Calculated properties

Crystal; Space group; Case; Functional; Remark; WF [eV]
Pt3SSe2Te3; Cm; sheet, 2 layers; rVV10; doubtful; 5.52
hexagonal Sc6RuGa2 intermetallic; P-62m, no. 189; (10-10) surface, 13.2 Å film; r²SCAN; -; 3.30
SrCaInN; Cmcm; (001) surface, 9.9 Å film; HSE; -; 3.19
hexagonal yttrium nickel telluride Y2Ni2Te; P-6m2, no. 187; (11-20) surface, 6.0 Å film; r²SCAN; -; 3.71